Simulation summary

Compound, Space group, Case, Theory, Remark, Result
"beryllium- and titanium-codoped wurtzite AlN, with 25% and 25% of cation sites occupied, respectively", -, "zero stress, one Al24Be12Ti12N48 special quasirandom structure (SQS)", r²SCAN+rVV10, functionals disagree widely, static permittivity perpendicular to c (at fixed strain) 11.39; static permittivity along c (at fixed strain) 31.01
H-covered Si(001)-2×1 with unrebonded SB steps, -, "reaction H* + H* → H2(g) (recombinative desorption) at two neighbouring atoms of a step's edge (Si-H and Si-H), 4.73 nm² cell", HSE06-D3(BJ)//r²SCAN+rVV10, r2SCAN+rVV10 missed its lab check on barriers; a spin crossing wasn't calculated; its electronic state is in doubt, reverse barrier (from the adsorbed products) 0.15 eV
amorphous In-Ga-Zn oxide (In:Ga:Zn = 2:1:3), -, "Zn atom (neighbours O at 1.89, 1.96 and 1.97 Å; H at 1.74 Å; nearest metal Zn at 2.96 Å; 1.74 Å from the defect) at an O vacancy holding one H (charge +1; as H on metal; the missing O was bonded to 2 In and 2 Zn; nearest metals In at 1.9 Å, Zn at 1.9 Å, In at 2.4 Å, Zn at 2.4 Å and Zn at 3.7 Å)", r²SCAN, "not checked against measurements; a learned potential made the glass; without the cell's charged background, about 0.2 eV higher per unit of positive charge; with the core hole its sign may differ", initial-state Zn 1s binding-energy shift (relative to its element's mean in the defect-free film) 0.71 eV; initial-state Zn 1s binding-energy shift (relative to the same atom without the defect) 0.59 eV
"AlN in the flat-layer P6_3/mmc-type hexagonal structure (planarity imposed), with Mg on 25% and Hf on 25% of cation sites", -, "zero stress, one Al24Mg12Hf12N48 special quasirandom structure (SQS)", r²SCAN+rVV10, -, effective coordination number of N 4.5; mean bond length of N 2.033 Å
gaseous Ge(hmds), -, name: (bis(trimethylsilyl)amido)germanium, ωB97M-V//ωB97X-D3(BJ), not checked against measurements, vertical ionization energy 6.07 eV; adiabatic ionization energy 5.63 eV; vertical electron affinity 0.40 eV; adiabatic electron affinity 0.79 eV; anion vertical detachment energy 1.06 eV
an isolated pair of neutral He and Co atoms, -, "lowest electronic state found, positive if the Co end is positive", scalar-relativistic r²SCAN, -, dipole moment (0.05 Å apart) 0.66 D; dipole moment (0.07 Å apart) 0.80 D; dipole moment (0.1 Å apart) 0.83 D; dipole moment (0.125 Å apart) 0.83 D; dipole moment (0.15 Å apart) 1.15 D; dipole moment (0.2 Å apart) 1.23 D
[IrCl(H2O)5]3+ in water, -, "doublet state, octahedral geometry", ωB97M-V/SMD//B3LYP-D4 with 12 explicit outer waters, -, total intrinsic atomic orbital charge on the outer waters 1.06 e
amorphous In-Zn oxide (In:Zn = 1:1), -, "O atom (neighbours Zn at 1.95 Å (which has 4 O), Zn at 2.01 Å (4 O), In at 2.23 Å (4 O), In at 2.30 Å (7 O); 2.72 Å from the defect) at an O vacancy (charge +1; the missing O was bonded to 1 In and 3 Zn; nearest metals In at 1.7 Å, Zn at 2.2 Å, Zn at 2.4 Å, Zn at 2.9 Å and Zn at 3.3 Å)", HSE06 on r²SCAN geometries, not checked against measurements; a learned potential made the glass; it may ionize in a larger cell; this form is never the stable one in HSE06, isotropic ¹⁷O hyperfine coupling -45.7 MHz; principal ¹⁷O hyperfine value (smallest in size) -34.4 MHz; principal ¹⁷O hyperfine value (middle in size) -34.6 MHz; principal ¹⁷O hyperfine value (largest in size) -68.0 MHz
sinoite (Si2N2O), -, "missing Si atom (v(Si)), spin magnetic moments of 0 and 1 μB in charge states -2 and -3, respectively, metastable in charge state -2", DD-r²SCAN, "a lower electronic state was found; other motions may carry the capture; one vibration describes it poorly; such barriers missed their lab check, and real ones can be far lower", Marcus capture barrier (hole capture at charge -3) 0.05 eV
"H loss from cyclo[CH(CH2CH3)CH2CH2CH2CH2CH2]* to the surface, giving cyclo[C(CH2CH3)CH2CH2CH2CH2CH2]* + H*, on Ru(0001)", -, -, harmonic transition-state theory on rev-vdW-DF2, this method missed its lab check on barriers, "log10 of the forward rate constant in s⁻¹ (200 °C) 4.5; log10 of the forward rate constant in s⁻¹ (300 °C) 6.0; log10 of the forward rate constant in s⁻¹ (400 °C) 7.1; log10 of the backward rate constant in s⁻¹ (300 °C, per site at unit coverages) 6.2; log10 of the reaction probability per collision from the gas (300 °C) -2.5"
InP, F-43m, "perfect screw dislocation, Burgers vector 1/2⟨110⟩, line along ⟨110⟩, core structure: shuffle set, in the middle of a six-membered ring, dipole array with cores 20 Å apart", r²SCAN, not checked against measurements, smallest bond angle (at the core) 90 degrees; largest bond angle (at the core) 133 degrees; lowest change in an atom's Voronoi volume from the bulk (at the core) -3.0 %; highest change in an atom's Voronoi volume from the bulk (at the core) 1.0 %
one added water molecule (whole or as two hydroxyls) in amorphous InGaZnO4 of low density (5.24 g/cm³), -, "at a site beside a void where it rests at charge 0 as two hydroxyls, with O bonded to Ga at 1.89 Å, In at 2.20 Å, and O bonded to Zn at 2.11 Å, Zn at 2.12 Å, In at 2.28 Å, Fermi level at the conduction band minimum, against water vapour", HISS, "a learned potential made the glass; not checked against measurements, and a related check on crystals missed; without dispersion; one site in one model; includes a lasting rearrangement of the glass", formation energy (charge 0) -1.35 eV
formation of [VO2(C3H2O4)(H2O)]⁻ and H2O from [VO2(OH)2]⁻ and C3H4O4 in aqueous media, -, "ligand, in any protonation state: malonate", r²SCAN-D4/SMD//B3LYP-D4 with no outer waters, "not checked against measurements, and ωB97M-V/SMD's mean absolute error on binding constants is 8.1 log units", log10 of the equilibrium constant at 25 °C 2.2
homogeneous gas reaction AlF3 + SiCl3 → AlF2 + SiCl3F (abstraction route), -, -, transition-state theory with Eckart tunneling on PW6B95-D3(BJ)//ωB97X-D3(BJ), a lower saddle may exist, "log10 of the rate constant in cm³ molecule⁻¹ s⁻¹ (100 °C, high-pressure limit) -17.0; log10 of the rate constant in cm³ molecule⁻¹ s⁻¹ (200 °C, high-pressure limit) -16.5; log10 of the rate constant in cm³ molecule⁻¹ s⁻¹ (300 °C, high-pressure limit) -16.1; log10 of the rate constant in cm³ molecule⁻¹ s⁻¹ (400 °C, high-pressure limit) -15.8"
clean AlN(000-1)-(2×2) surface with Al adatoms, -, "reaction Ga(C2H5)3(g) → Ga(C2H5)2* + C2H5* (dissociative adsorption; Ga(C2H5)2 goes to the N rest atom and C2H5 to the Al adatom) at an adatom and the nearest rest atom (bare Al and bare N), 1.00 nm² slab cell", r²SCAN+rVV10, this method missed its lab check on barriers, activation barrier (from the adsorbed state) 0.06 eV; transition-state energy (relative to the separated reactants) -2.96 eV; reverse barrier 0.97 eV
Zr-doped rocksalt GaN with Zr on 12.5% of cation sites and charge-compensating cation vacancies on 4.17%, -, "zero stress, one Ga40Zr6N48 special quasirandom structure (SQS)", LDA, not checked against measurements, lattice constant a 4.250 Å